1. trigonal GeSb4Se7 (P-3m1): rev-vdW-DF2 (remark: without LO-TO splitting) highest Γ-point phonon frequency 203 cm⁻¹
2. Cu2HgSnTe4 (I-42m), -2.4% uniaxial strain along [001]: r²SCAN V/N 30.1 Å^3/atom